HSE run on Al vacancy near the interface of pseudomorphic Al0.5Ga0.5N on GaN(0001), 6.0 Å from interface 2 into the Al0.5Ga0.5N facing the N-polar (000-1) face of GaN, bonded to 4 N (remark: one site in one model; the defect moves or rebonds away from this site; not converged with the cell's size; a broken-symmetry spin state; this method missed its lab check) finished: effective Hubbard correlation energy U of the defect at charge +2 = -0.26 eV